1. ZnBe$_{4}$S$_{5}$ in #44: HSE06 theoretical band gap 3.84 eV
2. MgGa$_{2}$ in #194: r2SCAN density ρ 4.94 g/cc, energy above the lowest-energy combination of other phases -6 meV/atom, cohesive energy 2.61 eV/atom, N(E$_{F}$) 0.23 per eV per atom
3. lithium hydrosulfide in #9: r2SCAN+rVV10 density ρ 1.44 g/cc, energy above the lowest-energy combination of other phases -27 meV/atom, cohesive energy 3.22 eV/atom; vs experiment: LiSH (P42/mmc): density 1.38 g/cm³
4. GaN$_{5}$S$_{5}$Cl$_{4}$ in #1: r2SCAN+D4 density ρ 2.26 g/cc, energy above the lowest-energy combination of other phases 321 meV/atom
5. VNiB$_{2}$ in #62: r2SCAN density ρ 6.37 g/cc, energy above the lowest-energy combination of other phases 81 meV/atom, cohesive energy 5.98 eV/atom, N(E$_{F}$) 0.38 per eV per atom
6. molybdenum borocarbide in #63: r2SCAN+rVV10 current spin polarization P (majority minus minority) 0.0 %, rms group velocity of electrons at the Fermi energy 5.11 10⁵ m/s, minimum directional plasma frequency 3.15 eV, bulk resistivity times mean free path, ρ$_{0λ}$ 11.3 10⁻¹⁶ Ω m², ρλ along the best axis 8.8 10⁻¹⁶ Ω m², resistivity–mean free path product along the least favorable axis 23.7 10⁻¹⁶ Ω m²
7. SrZnH in #63: r2SCAN+rVV10 ΔE$_{f}$ -0.36 eV/atom
8. bromellite (beryllium oxide), carriers: holes: PBEsol, with HSE06's band energies full-matrix-element hole mobility along the axis where it is largest 160 cm²/Vs, hole mobility perpendicular to the c axis in a tetragonal, trigonal or hexagonal crystal 57 cm²/Vs, μ$_{p}$ ∥ c (uniaxial crystal) 160 cm²/Vs, μ(m*$_{DOS}$/m$_{0}$)^(3/2) for holes 270 cm²/Vs, hole momentum relaxation time 90 fs, acoustic-phonon contribution to the hole resistivity, to the nearest 5% 20 %
9. In7N5 in P3m1: r2SCAN+rVV10, for the best-conducting or the mean polarisation photon energy for an interband contribution of 1 to the imaginary permittivity (light polarized along the best-conducting direction or polarization-averaged) 0.77 eV, lowest plasmon excitation energy (polarization-averaged or polarized along the best-conducting direction) 3.01 eV
10. ZrPtSb in F-43m: r2SCAN, from the optical spectrum intraband plasma frequency 3.58 eV
11. Y$_{2}$Cd$_{14}$Zn$_{3}$ in #166, spin polarization neglected: r2SCAN density ρ 8.17 g/cc, cohesive energy 1.61 eV/atom, N(E$_{F}$) 0.255 per eV per atom
12. LiBeSnF$_{5}$ in #12: r2SCAN+rVV10 net spin moment 0.00 Bohr magnetons per atom
13. BaYAgO$_{3}$ in #12: r2SCAN theoretical Kane energy parameter of the lowest vertical band-to-band transition 0.38 eV
14. K$_{2}$BeO$_{2}$ in #14: the Bethe-Salpeter equation (on r2SCAN's bands) total oscillator strength of the first bright excitonic transition 0.49 per nm³, ΔE$_{ST}$ 127.0 meV, f$_{osc}$ (first bright exciton, optimal polarization) 1.5 per nm³, S$_{1}$ exciton binding energy (BSE) 0.927 eV, energy offset ΔE of the lowest optically bright exciton from the lowest singlet state 205 meV
15. marcasite-type ruthenium ditelluride in #58, temperature: 300: Boltzmann equation in PET-OMAD (on a structure that the potential relaxed and DFT didn't) phonon mean free path at 50% cumulative lattice thermal conductivity at 300 K (BTE, machine-learning potential) 66.7 nm
16. K2NiF4-type K$_{2}$MgF$_{4}$: the Bethe-Salpeter equation (on r2SCAN's bands) S$_{1}$ exciton binding energy (BSE) 1.923 eV, energy offset ΔE of the lowest optically bright exciton from the lowest singlet state 0.000 meV, total oscillator strength of the first bright excitonic transition 4.73 per nm³, f$_{osc}$ (first bright exciton, optimal polarization) 7.1 per nm³, ΔE$_{ST}$ 247.3 meV